DFT results

Calculations on a two-dimensional crystal of monoclinic NiIrSe4 (C2/m) (2 layers) with DFT-LDA yield a WF of 5.5 eV.
Calculations on trigonal HgPo (mercury polonide) (P3121) with HSE06 hybrid DFT yield a calculated largest eigenvalue gap in the neighborhood of the Fermi level of 0.607 eV and a calculated E_LUMO − E_HOMO of 0.607 eV.
Calculations on the (11-20) surface of Zn5Se3Te2 (R3m) (4.1 Å film) with r2SCAN meta-GGA yield an E_vac − E_VBM of 5.9 eV.
With DFT (PBEsol), we obtain for Ba6Zn3InGe4 (C2) a V/N of 31 Å^3/atom.
Calculations on cubic RhLiK2H6 (Fm-3m) with HSE06 hybrid DFT yield a VRH Poisson's ratio of 0.276, a longitudinal sound speed in the polycrystalline material of 4.557 km s⁻¹, a S-wave velocity of the polycrystalline material of 2.534 km s⁻¹ and a Debye characteristic temperature from elastic data of 367.1 K.
With MACE-MPA-0+D3(BJ) (machine-learned potential), we obtain for a (11-20)-oriented 2H-barium nickel trioxide surface (P63/mmc) (5.6 Å film) a γ_surf of 1.2 J/m^2.
Calculations on monoclinic TlCaI3 (P21/m) with HISS+SOC yield a calculated minimum direct band gap of 3.986 eV.
With r²SCAN+D3(BJ)-ATM, we obtain for a neutral F-site vacancy in tetragonal YCaSe2F (P4/nmm) (30-atom cell, from the pure elements) a defect formation energy of 4.9 eV.
With r2SCAN meta-GGA, we obtain for a (001) surface slab of La5Mg6Sr (about 8 Å thick ({110} on the underlying cubic axes), with Nd for the outermost La) a magnetic moment per atom of 1.6 μB per atom.
Calculations on monoclinic In2Au2Ba7 (C2/m) with r2SCAN meta-GGA (remark: doubtful: the average over energy may be far from the value at the Fermi level itself, and can even change the other way) yield a density of states N(E) averaged over approximately EF ± 0.4 eV of 0.992 states/eV per atom.
Calculations on orthorhombic CoRh2W (Ama2) with PET-OMat-S (machine-learned potential) yield a V/N of 14 Å^3/atom.
With HLE17, we obtain for Cd substituting for Zn in Au3Zn (P-6m2) (1 in 9) (remark: doubtful) a density of states N(E) averaged over approximately EF ± 0.4 eV of 0.307 states/eV per atom.
With r2SCAN meta-GGA, we obtain for monoclinic Zn3CdMgO5 (Cm) a length of lattice vector a of 10.92 Å, a b-axis length of 3.286 Å and a unit-cell parameter c of 8.092 Å.
With r²SCAN+rVV10, we obtain for Ni substituting for Pt (10-fold site) in CaPt4Ga6 (P-6m2) (1 in 12) a density of states N(E) averaged over approximately EF ± 0.4 eV of 0.353 states/eV per atom.
With r2SCAN meta-GGA, we obtain for a substitutional Bi impurity at the Sb site (next to 2 Sb and 4 Sn) in orthorhombic SnSb3 (Pmm2) (1 in 24) (remark: doubtful: the cells may differ in a second way, such as a distortion that only some of them made, so their differences needn't come from the stated change) a length of lattice vector a of 4.308 Å, a b-axis length of 6.123 Å, a unit-cell parameter c of 4.614 Å, a mean distance between the dopant and its 6 nearest neighbours of 3.183 Å and a per-atom volume change ΔV/V0 of 2.841 %.
With HSE06 hybrid DFT, we obtain for the (100) surface of CdZn4S4Se (I-4m2) (7.8 Å film) a γ_surf of 0.4 J/m^2.
Calculations on TiCo3 (R-3m) with r2SCAN meta-GGA (remark: doubtful) yield a density of states N(E) averaged over approximately EF ± 0.4 eV of 0.872 states/eV per atom, a spin polarization around the Fermi energy of -75.08 % and a largest on-site spin moment of 1.463 Bohr magnetons.
Calculations on a (100)-oriented tetragonal CrEuO4 surface (I41/amd) (7.3 Å film) with r2SCAN meta-GGA yield a magnetic moment per atom of 1.2 μB per atom.
With MS-B86bl, we obtain for the (111) surface of L12 AgCu3 (Pm-3m) (8.6 Å film) a density of states N(E) averaged over approximately EF ± 0.2 eV of 0.268 states/eV per atom.
With DFT (PBEsol), we obtain for a neutral O-site vacancy (next to 3 Cu and 1 Mg) in orthorhombic Cu2MgO4 (Imma) (28-atom cell, from the pure elements) a defect formation energy of 0.4 eV.
With DFT (PBEsol), we obtain for rhombohedral Ag3K3Sb2 (R-3m) (remark: doubtful) a static dielectric constant ε0 of 14.
With r2SCAN meta-GGA, we obtain for a (0001) surface slab of Al4Ir2Mn (about 13 Å thick (on the ordered crystal's own axes), with Ga for the outermost Al) a density of states N(E) averaged over approximately EF ± 0.2 eV of 0.372 states/eV per atom, a spin polarization around the Fermi energy of -42.28 % and a largest on-site spin moment of 3.530 Bohr magnetons.
Calculations on a substitutional Al impurity at the Ta site in orthorhombic Ta2O5 (ditantalum pentoxide) (Pmmn) (25% Al) with r²SCAN+rVV10 yield a total spin moment per cell of 2 Bohr magnetons and a largest on-site spin moment of 0.968 Bohr magnetons.
Calculations on tetragonal SnPtRuSc (I-4m2) with r²SCAN+SOC yield an E_form of -0.7 eV/atom.
Calculations on a two-dimensional crystal of rhombohedral Na2ZrCl6 (sodium hexachlorozirconate(IV)) (R-3) (2 layers) with r²SCAN+D3(BJ)-ATM yield an energy of cleavage of 0.2 J/m^2.
With DD-r²SCANH, we obtain for Fe2TiO5 (C2/c) a calculated largest eigenvalue gap in the neighborhood of the Fermi level of 2.495 eV, a calculated E_LUMO − E_HOMO of 2.495 eV and a largest on-site spin moment of 3.947 Bohr magnetons. When Fe2TiO5 (Cmcm) is measured, the band gap is 2.2 eV.
With DFT-LDA, we obtain for tetragonal Cu2YSi2 (I4/mmm) a density of states N(E) averaged over approximately EF ± 0.2 eV of 0.240 states/eV per atom.
Calculations on tetragonal BiPr2O2 (I4/mmm) with DFT (PBEsol) yield an E_form of -2.6 eV/atom.
Calculations on a (100)-oriented orthorhombic Cu2Ni3Co surface (Pmn21) (7.4 Å film) with r2SCAN meta-GGA yield a magnetic moment per atom of 0.7 μB per atom.
With PET-OMAD-S (machine-learned potential), we obtain for Hf5N4 (I4/m) a V/N of 13 Å^3/atom.
Calculations on tetragonal Al2Ni2Co (I4/mmm) with EAM (force field) (remark: doubtful: it relaxed to a cell whose proportions differ from the given one's by over 8%) yield a bulk modulus K of 229 GPa.
With HSE06 hybrid DFT, we obtain for Cu substituting for Mg (site 2 of 2) in Mg3CdO4 (Pmn21) (1 in 12) a calculated largest eigenvalue gap in the neighborhood of the Fermi level of 3.108 eV, a calculated E_LUMO − E_HOMO of 3.108 eV, a total spin moment per cell of 1 Bohr magnetons and a largest on-site spin moment of 0.784 Bohr magnetons.